Computed values

* FeKO2 (Pna21): PBEsol, on the structure from r2SCAN+U electronic part of the relative permittivity from the PBEsol functional 6.28
* Cl6Gd3N (P-1): PBEsol, on the structure from r2SCAN+rVV10 electronic part of the relative permittivity from the PBEsol functional 4.13